DFT results

compound & space group & system & theory & remark & result \\
\hline
GaIn$_{3}$P$_{2}$Sb$_{2}$(11$\bar{2}$0) slab & R3m, no. 160 & 10.8 Å film & HSE06 & - & E$_{vac}$ − E$_{CBM}$ 3.83 eV \\
Ti2Pt2S3Se5 & Pm & neutral S vacancy (site 1 of 3), 24-atom cell & LDA & - & mean density of states in a window of roughly ±0.4 eV centred on E$_{F}$ 0.402 states/eV per atom \\
Sr2Au2Sb & Immm & (100) surface, 11.4 Å film & r2SCAN & - & average nearest-neighbor distance 2.963 Å; geometric slab thickness excluding atomic radii 9.415 Å; minimum nearest-neighbour distance 2.701 Å \\
In2AlPSb2 & P3m1 & neutral Sb vacancy (site 2 of 4), 48-atom cell, from the pure elements & r²SCAN-L & doubtful: it includes the strain energy of another functional's geometry & formation energy E$_{f}$ 1.88 eV \\
copper trifluoride & - & neutral fluorine vacancy (VF) in a sheet, 32-atom cell & rMS-RPBEl & doubtful & E$_{vac}$ − E$_{CBM}$ 8.28 eV \\
CmCl$_{3}$(10$\bar{1}$0) slab & P6$_{3}$/m, no. 176 & 19.1 Å film & HSE06 & - & calculated bandgap 5.32 eV \\
In$_{3}$Se$_{4}$ & R$\bar{3}$m, no. 166 & substitutional platinum impurity at the indium site (PtIn) (6-fold site), 1 in 12 & TM & doubtful: it includes the strain energy of another functional's geometry & substitution energy 0.75 eV \\
vanadium(IV) oxide & I4/m, no. 87 & - & PBEsol+DMFT & - & long-time d-shell moment in the paramagnet (maximum over sites) 0.714 μ_B; largest instantaneous d-electron local moment 1.586 μ_B; quasi-particle mass in units of the bare band mass 2.072 \\
infinite-layer CuSrO$_{2}$ & - & substitutional gadolinium impurity at the strontium site (GdSr), 1 in 8 & r2SCAN & doubtful & substitution energy -2.51 eV \\
Bi$_{4}$InAg$_{3}$Sr$_{2}$ & C222, no. 21 & substitutional palladium impurity at the silver site (PdAg) (4-fold site), 1 in 9 & r2SCAN & - & mean density of states in a window of roughly ±0.4 eV centred on E$_{F}$ 0.280 states/eV per atom \\
Mn2GeSe4 & I-42m & - & MGGAC & not the ground state & calculated bandgap 1.20 eV \\
Pd8SbSe2 & C2/m & (110) surface, 7.7 Å film & HSE06 & - & calculated bandgap 0.00 eV \\